Formula; Space group; Theory; R2SCAN gap with the coupling [eV]
C26H26BrN3O3; P1; r2SCAN+SOC; 2.41